DFT results

1. Li2HOI [Pnma], (001) surface, 9.9 Å film: DFT (PBE) conduction band minimum below the vacuum level 2.02 eV
2. CoAuSi2 [Pmn21], (010) surface, 11.0 Å thick film: DFT (PBE) density of states N(E) averaged over approximately E_F ± 0.2 eV 0.349 states/eV per atom
3. CaF2-type cobalt disilicide, (111) surface, 15.3 Å thick film: DFT (PBE) density of states N(E) averaged over approximately E_F ± 0.2 eV 0.458 states/eV per atom
4. Sn2Si3 [R3m], neutral Si vacancy (site 6 of 6), 30-atom cell, Si-rich: MACE-MPA-0 (machine-learned potential) formation energy 0.98 eV
5. alpha-Zr [P63/mmc], (0001) surface, 10.2 Å film: EAM (force field) surface energy per unit area 1.53 J/m² [experimental value: Zr (α (hcp), P63/mmc): mean surface energy 1.9 J/m²]
6. MgZn2Te3 [Imm2], (100) surface, 10.9 Å thick film: DFT (PBEsol) calculated energy gap 1.93 eV
7. Y2ScAlO6, (11-20) film, about 8 Å thick, with Se for the outermost O: HSEsol ionization energy 7.45 eV
8. Li2TaNbO6 [R3], neutral Li-on-Ta antisite defect, calculated in a cell of 40 atoms: DFT (PBE) mean radial displacement of the defect's first coordination shell (positive outward) 0.110 Å, largest displacement of a host atom 0.270 Å
9. SrLaGe4 [P6/mmm], (11-20) surface, 6.6 Å thick film: DFT (LDA) calculated energy gap 0.00 eV
10. Ga2Al4PAs5 [P3m1], neutral Ga-on-As antisite (site 4 of 5), 36-atom cell, from the pure elements: DFT (PBE) (remark: doubtful: it includes the strain energy of another functional's geometry) formation energy 3.05 eV
11. L12 PtAu3: EAM (force field) G_H 31.37 GPa, aggregate Young's modulus Y (VRH) 89.03 GPa, enthalpy of mixing ΔH_mix with respect to pure Fm-3m platinum and Fm-3m gold 150.5 meV atom⁻¹, ν_VRH 0.419, longitudinal sound speed in the polycrystalline material 3.367 km/s, polycrystalline transverse sound velocity 1.257 km/s
12. CrSi2-type tantalum digermanide, (0001) surface, 4.5 Å thick film: DFT (PBEsol) average distance from each atom to its closest neighbor 2.618 Å, height difference between the highest and lowest nuclei in the film 2.533 Å, minimum nearest-neighbour distance 2.618 Å
13. Rb2KAsF6 [Fm-3m]: HSE06@PBE calculated energy gap 5.95 eV
14. palladium diselenide (PdSe2) [Pa-3]: optB86b-vdW density of states N(E) averaged over approximately E_F ± 0.4 eV 0.576 states/eV per atom
15. PdRu3 [Pm-3m], (111) surface, 8.7 Å thick film: MACE-MPA-0 (machine-learned potential) surface energy per unit area 1.90 J/m²
16. Si2GeO6 [C2], neutral Cu interstitial, calculated in a cell of 54 atoms: DFT (PBE) largest displacement of a host atom 0.124 Å
17. Sn2GeSiO8 [P-1]: HSE03 (remark: doubtful: it includes the strain energy of another functional's geometry) ΔH_mix relative to Ge3SiO8 (C2/m) and Sn3SiO8 (C2/m) 14.65 meV atom⁻¹
18. NiPtSi [P31m], In-for-Si substitution (next to 6 Ni and 3 Pt), 1 out of 9: DFT (PBEsol) a-axis length 6.521 Å, cell parameter along the c axis 3.229 Å, average distance from the dopant site to its 9 nearest neighbors 2.687 Å, relative variation of the volume per atom 2.450 %
19. WHf3Se8 [Pmm2]: PBE+D3(BJ) mean atomic volume 22.9 Å³ per atom
20. Hf6CN5 [P2/m]: DFT (LDA) density of states N(E) averaged over approximately E_F ± 0.4 eV 0.275 states/eV per atom
21. 1T-hafnium diselenide [P-3m1], freestanding sheet, number of layers: 2: DFT (LDA) conduction band minimum below the vacuum level 5.32 eV
22. CuAl2-type chromium diantimonide [I4/mcm], (101) surface, 8.6 Å thick film: DFT (PBE) surface energy per unit area 0.60 J/m²
23. PtCo2Si6 [Immm]: vdW-DF-cx density of states N(E) averaged over approximately E_F ± 0.2 eV 0.294 states/eV per atom
24. Hf2Ti3MoN6 [Cm]: DFT (PBEsol) formation energy -1.70 eV/atom
25. InGa2Bi3 [P3m1], neutral Bi vacancy (next to 1 Ga and 3 In), relative to the pure elements, supercell of 24 atoms: DFT (PBE) (remark: doubtful) formation energy 1.40 eV
26. dhcp Co [P63/mmc], (0001) surface, 14.1 Å film: PET-OMat-S (machine-learned potential) surface energy per unit area 2.07 J/m² [experimental value: Co (Fm-3m): mean surface energy 2.282 J/m² (high temperature, near melting point)]
27. zinc silicate (Zn2SiO4) [Pbam], (010) surface, 14.0 Å thick film: DFT (r2SCAN) average distance from each atom to its closest neighbor 1.834 Å, height difference between the highest and lowest nuclei in the film 12.38 Å, minimum nearest-neighbour distance 1.741 Å
28. beta-BaZn2As2 [I4/mmm], neutral Zn-on-As antisite, 25-atom cell, from the pure elements: DFT (PBEsol) formation energy 2.17 eV
29. In2SbAs [I-42d]: DFT (PBE) mean atomic volume 25.9 Å³ per atom
30. ordered Al0.75Ga0.25As [P-43m]: DFT (r2SCAN) mean atomic volume 22.9 Å³ per atom
31. PdAu3 [I4/mmm], (100) surface, 6.1 Å thick film: LDA (VWN) (remark: doubtful: it includes the strain energy of another functional's geometry) surface energy per unit area 1.63 J/m²
32. ordered Sc0.5Al0.5N [P3m1]: RPBE (remark: doubtful: it includes the strain energy of another functional's geometry) formation energy -1.32 eV/atom